compound, symmetry, method, V/N [A^3/atom]
TaRuN2, P-6m2, SCAN, 10.5